Simulation summary

Task: estimate the MACE-MPA-0 (machine-learned potential) result for Co7Cu (space group Fm-3m).
Answer: bulk modulus B0 202 GPa

Task: estimate the MACE-MPA-0 (machine-learned potential) result for Sc4CoPd2Zn (space group R-3m).
Answer: bulk modulus B0 89 GPa

Q: What does BEEF-vdW give for Ca3Cu2Zn2P4 (space group P-3m1)?
A: The bulk modulus B0 is 66 GPa.

Q: What does DFT (r2SCAN) give for VIr2Zn (space group P4/mmm, tetragonal)?
A: The bulk modulus B0 is 237 GPa.

Q: What does PET-MAD-S 1.6 (machine-learned potential) give for CsSbH (space group C2/m, monoclinic)?
A: The bulk modulus B0 is 10 GPa.

Q: What does DFT (PBEsol) give for NbNi2Al (space group P4/mmm, tetragonal)?
A: The bulk modulus B0 is 194 GPa.

Task: estimate the SevenNet-0 (machine-learned potential) result for Ni4Au5 (space group I4/mmm, tetragonal) (remark: doubtful: it relaxed to a cell whose proportions differ from the given one's by over 8%).
Answer: bulk modulus B0 153 GPa

Task: estimate the EAM (force field) result for Pt7Ni (space group I4/mmm, tetragonal) (remark: not the ground state).
Answer: bulk modulus B0 281 GPa

Q: What does DFT (r2SCAN) give for TaRh2 (space group Immm, orthorhombic) (in the TaPd2 lattice)?
A: The bulk modulus B0 is 219 GPa.

Task: estimate the DFT (r2SCAN) result for Y2NOCl (space group P3m1, trigonal).
Answer: bulk modulus B0 85 GPa

Q: What does rev-vdW-DF2 give for α-NO2?
A: The bulk modulus B0 is 11 GPa.
Measurements on NO2 (ionic nitrosonium nitrate, orthorhombic, Pna21) find a bulk modulus of 45.2 GPa (298 K, Birch-Murnaghan fit, extrapolated to zero pressure, X-ray diffraction compression).

Q: What does DFT (r2SCAN) give for WMoN2 (space group P-6m2, hexagonal)?
A: The bulk modulus B0 is 376 GPa.

Task: estimate the MACE-MPA-0 (machine-learned potential) result for Sc4AuCu2Ga (space group R-3m, rhombohedral).
Answer: bulk modulus B0 78 GPa

Task: estimate the PET-OMat-S (machine-learned potential) result for MgLaCo2Sb2 (space group P-3m1, trigonal).
Answer: bulk modulus B0 81 GPa

Q: What does EAM (force field) give for Ag5Ni4 (space group I4/mmm, tetragonal)?
A: The bulk modulus B0 is 104 GPa.

Task: estimate the MACE-MPA-0 (machine-learned potential) result for TiIrCoCu (space group F-43m, cubic).
Answer: bulk modulus B0 200 GPa

Task: estimate the hybrid DFT (HSE06) result for Y2C (space group R-3m, rhombohedral).
Answer: bulk modulus B0 69 GPa

Q: What does DFT (PBEsol) give for Na2HgSiS3Se (space group Cm, monoclinic)?
A: The bulk modulus B0 is 33 GPa.

Task: estimate the EAM (force field) result for Fe2Pt5Ni3 (space group C2/m, monoclinic).
Answer: bulk modulus B0 212 GPa

Q: What does DFT (r2SCAN) give for Sc2Rh4ZnGe (space group R-3m, rhombohedral)?
A: The bulk modulus B0 is 180 GPa.

Task: estimate the DFT (r2SCAN) result for GaHfZr2N4 (space group P2/m, monoclinic) (in the ScHfZr2N4 lattice).
Answer: bulk modulus B0 214 GPa

Task: estimate the PET-OMat-S (machine-learned potential) result for Ba3MnO4 (space group R-3c, rhombohedral).
Answer: bulk modulus B0 66 GPa

Q: What does DFT (PBEsol) give for ZrAu7 (space group Fm-3m, cubic)?
A: The bulk modulus B0 is 165 GPa.

Task: estimate the PET-OMat-S (machine-learned potential) result for Nd3FeSn (space group Pm-3m, cubic).
Answer: bulk modulus B0 44 GPa